BeB2N2 (Pnnm), (101)-oriented surface by r²SCAN -> γ_surf 0.18 J/m^2